Calculated properties

At the r²SCAN level, a neutral titanium vacancy (V_Ti) (12-fold site) in Ga2Ti6C [P4/mmm, #123] (36-atom cell) shows a density of states within about 0.4 eV of the Fermi level of 0.905 states/eV per atom.
According to r2SCAN+D3(BJ), an alpha-copper divanadate(010) slab (15.2 Å film) (remark: not the ground state) has an electron affinity of 6.2 eV.
At the HSE06 level, Co4Zr3Hf3Sc4 [P-1, #2] (remark: doubtful: it includes the strain energy of another functional's geometry) shows a formation energy of -0.1 eV/atom.
At the PBEsol level, an InAg2BaSe4(100) slab [I-42m, #121] (10.8 Å film) shows a surface energy of 0.4 J/m2.
According to vdW-DF-C09, Re2Hf [P63/mmc, #194] has a calculated band gap of 0.0 eV. As measured, it has a band gap of 0 eV (C14, a metal, no gap).
At the rVV10 level, a SnGe4Te5(010) slab [Cm, #8] (4.2 Å film) shows an electron affinity of 4.1 eV.
According to PBEsol+D3(BJ), NaAgC2 [P4/mmm] has a hole mass (harmonic mean over directions) of 0.946 m_e.
At the rVV10 level, TiNbS2Se2 [C2/m, #12] shows a density of states within about 0.4 eV of the Fermi level of 0.503 states/eV per atom.
According to HSE06, CdMo11Ir4 [Immm] (close pair) has a density of states within about 0.4 eV of the Fermi level of 0.777 states/eV per atom.
At the PBEsol level, a neutral Zn vacancy (5-fold site) in Sr2Zn3Ga5 [P-4m2] (30-atom cell, from the pure elements) shows a formation energy of 1.2 eV.
According to PBEsol, an arsenic-for-oxygen substitution (As_O) (site 1 of 4) in MgBa2O3 [C2/c, #15] (1 in 12) has a substitution energy of 5.8 eV.
At the PET-MAD-S 1.6 (machine-learned potential) level, ZrMo3S6Te2 [Imm2, #44] (remark: doubtful: it includes the strain energy of another functional's geometry) shows a formation energy of -0.9 eV/atom.
At the r2SCAN+SOC level, a lithium-for-titanium substitution (Li_Ti) in NiAs-type titanium monosulphide (1 in 18) shows a density of states within about 0.4 eV of the Fermi level of 0.657 states/eV per atom.
According to HISS, a nanosheet of W2S3Te [P2/m, #10] (1 layer) (remark: doubtful) has an electron affinity of 3.1 eV.
At the HSE06 level, Pb substituting for Ga (site 1 of 3) in FeGa [R-3m] (1 in 13) shows a density of states within about 0.4 eV of the Fermi level of 0.286 states/eV per atom, a spin polarisation near the Fermi level of -13.20 %, a net spin moment of the cell of 32.43 μB and a largest spin moment on one atom of 2.905 μB.
At the LAK level, a niobium-for-zirconium substitution (Nb_Zr) (site 2 of 2) in Zr4HfN5 [I4/mmm, #139] (12.5% Nb) shows a density of states within about 0.4 eV of the Fermi level of 0.335 states/eV per atom.